Simulation summary

PET-OMat-S (machine-learned potential) predicts that RuPt₈ (I4/mmm) has a Hill-averaged shear modulus GH of 65.46 GPa, a VRH Young's modulus of 179.9 GPa, a C11 of 330.6 GPa, a C12 of 175.7 GPa, a C13 of 209.6 GPa and a C33 of 296.2 GPa. DFT (r2SCAN) gives the (001) surface of Ti2Pt3 (Cmcm) (6.9 Å film) an electronic DOS in a window of about ±0.2 eV centered on the Fermi energy of 0.629 states/eV per atom. PBEsol+D3(BJ) gives the (010) surface of MgCd2Se3 (Imm2) (12.8 Å film) (remark: doubtful: it includes the strain energy of another functional's geometry) an E_surf of 0.6 J/m2. DFT (PBEsol) predicts that Sc₃RuPt₂ (P4/mmm) has a mean atomic volume of 17 Å^3/atom. hybrid DFT (HSE06) predicts that the (110) surface of Ti4TaRu5 (P4/mmm) (6.5 Å film) has a calculated E_gap of 0.0 eV. HSE06+D3(BJ) predicts that a sheet of Nb2WS5Se (Cm) (2 layers) has an electronic DOS in a window of about ±0.2 eV centered on the Fermi energy of 0.478 states/eV per atom. DFT (r2SCAN) predicts that Ca2In8Sn (Cmmm) has a cell length a of 6.603 Å, a lattice parameter b of 6.615 Å and a cell length c of 13.65 Å. r2SCAN+rVV10 predicts that the (100) Ba₂LaRh surface (P4/nmm) (10.2-Å-thick slab) has a work function Φ of 2.4 eV.